First-principles data

We ran the Bethe-Salpeter equation (on r²SCAN's bands) on (Te₂S₂)(SO₃F)₂ (space group #2) and found that its BSE binding energy of the lowest singlet exciton is 0.851 eV, its first bright exciton energy above S1 is 0.000 meV, its E(first non-dark singlet) − E(S1) is 0.000 meV, its total oscillator strength of the first bright excitonic transition is 0.62 per nm³, its oscillator strength of the first bright exciton along its strongest polarization direction is 1.9 per nm³ and its exciton singlet–triplet splitting is 1497.9 meV.